With r²SCAN+U+rVV10, we obtain for MgCr2F12 (space group P-1) an average Bader volume per Mg atom of 4.5 Å³, an average Bader volume per Cr atom of 5.8 Å³ and an average Bader volume per F atom of 13.4 Å³.
Calculations on orthorhombic Rb₂SiAs₂ (space group No. 72) with r²SCAN with spin–orbit coupling yield a spin splitting of the valence band of 0.00 meV, a spin-splitting parameter α of the valence band of 0.00 eV Å, a CB spin splitting of 0.00 meV and a SOC-induced spin-splitting parameter α (conduction band) of 0.00 eV Å.
With r2SCAN, we obtain for tetragonal Pd₄CuGaAs (space group No. 123) an elastic modulus c11 of 205 GPa, an elastic modulus c12 of 131 GPa, an elastic modulus c13 of 147 GPa, an elastic modulus c33 of 174 GPa, an elastic modulus c44 of 57.1 GPa and an elastic modulus c66 of 59.4 GPa.
Calculations on tetragonal Y₂CoRuSi₂ (space group No. 115) with r2SCAN yield an EFG tensor eigenvalue Vzz for Ru of 2.17 ×10²¹ V/m², an asymmetry parameter of the electric field gradient at Ru of 0.00, an unsigned quadrupole coupling constant (QCC) of Ru of 24.2 MHz, a position of the highest-frequency peak in the ruthenium NQR spectrum of 7.26 MHz, an EFG tensor eigenvalue Vzz for Si of -0.83 ×10²¹ V/m² and an asymmetry parameter of the electric field gradient at Si of 0.53.